Computed values

* reaction cyclo[CH(SiH)CHCHCHCH]* → cyclo[CH(Si)CHCHCHCH]* + H* on Ni/Si-terminated NiSi(010) (axes b < a < c): harmonic transition-state theory on RPBE//rev-vdW-DF2 (remark: a lower minimum than the products' lies just after the saddle) base-10 logarithm of the per-site reverse rate constant in s⁻¹ at 300 °C and unit coverages 11.1
* reaction Mo(N(CH3)2)(NH)* + H* → Mo(NH)* + HN(CH3)2* on Mo/N-terminated β-Mo2N(001): harmonic transition-state theory on optB88-vdW//rev-vdW-DF2 (remark: the same calculation in rev-vdW-DF2 missed its lab check on barriers; the program warned about an electronic state; the saddle is only one stage's, and another may be higher; a much lower path may exist; DFT didn't follow the whole path) base-10 logarithm of the per-site reverse rate constant in s⁻¹ at 300 °C and unit coverages 6.1
* dissociation of adsorbed SiH3SiH2SiH2 into adsorbed SiH2SiH2 and SiH3 on the Si-terminated Mo3Si(110) surface: harmonic transition-state theory on optB88-vdW//rev-vdW-DF2 (remark: the same calculation in rev-vdW-DF2 missed its lab check on barriers) base-10 logarithm of the per-site reverse rate constant in s⁻¹ at 300 °C and unit coverages 3.5
* elementary step SiH3SiH2* + * → SiH3* + SiH2* on Mo(321): harmonic transition-state theory on r²SCAN+rVV10//rev-vdW-DF2 (remark: the same calculation in rev-vdW-DF2 missed its lab check on barriers; the barrier may be far too high, as the path may not begin at the reactant's lowest pose) base-10 logarithm of the per-site reverse rate constant in s⁻¹ at 300 °C and unit coverages -6.0
* the reaction AlH2(Me-amd)* → AlH(Me-amd)* + H* on Cu(111), Me-amd: N,N'-dimethylacetamidinate: harmonic transition-state theory on r²SCAN+rVV10//rev-vdW-DF2 (remark: the same calculation in rev-vdW-DF2 missed its lab check on barriers; no saddle, as the path falls straight to the products; a reactant or product has no intact minimum) base-10 logarithm of the per-site reverse rate constant in s⁻¹ at 300 °C and unit coverages 9.3
* reaction Ru(dmbd)(CO)3* → Ru(CO)3* + dmbd* on Ru/Si-terminated CsCl-type RuSi(110), dmbd: 2,3-dimethylbutadiene: harmonic transition-state theory on RPBE//rev-vdW-DF2 (remark: the path may rise further; only an estimate, as no saddle converged) base-10 logarithm of the per-site reverse rate constant in s⁻¹ at 300 °C and unit coverages -1.1, log10 of the fraction of gas-phase collisions with the surface that lead to reaction at 300 °C -18.0
* dissociation of adsorbed BH into adsorbed B and H on Rh(211): harmonic transition-state theory on RPBE//rev-vdW-DF2 (remark: no saddle was found on the path) base-10 logarithm of the per-site reverse rate constant in s⁻¹ at 300 °C and unit coverages 10.8
* dissociation step O2* → 2O* on the Si-terminated t-WSi2(112) surface: harmonic transition-state theory on rev-vdW-DF2 (remark: this method missed its lab check on barriers; the surface itself rearranges; it probably has a faster way to split; no saddle, as the path falls straight to the products; a reactant or product has no intact minimum) base-10 logarithm of the per-site reverse rate constant in s⁻¹ at 300 °C and unit coverages -19.7